DFT results

vacuum-separated ZrO₂ (001) slab containing 6 cation planes and constructed from the non-centrosymmetric orthorhombic structure (space group Pca2_1), polar axis along c, uptake of 2 HF per face per 27 Å² cell, face polarity as cut | r2SCAN+rVV10 (remark: not checked against measurements; the film left that phase as it relaxed, and what it became depends on the search) | change from the bulk in the spacing between cation layers 1 and 2 (counted from the polarization's positive face) 10.2 % | change from the bulk in the spacing between cation layers 2 and 3 (counted from the polarization's positive face) -7.6 % | change from the bulk in the spacing between cation layers 3 and 4 (counted from the polarization's positive face) 10.9 % | change from the bulk in the spacing between cation layers 4 and 5 (counted from the polarization's positive face) -7.5 % | change from the bulk in the spacing between cation layers 5 and 6 (counted from the polarization's positive face) 10.1 %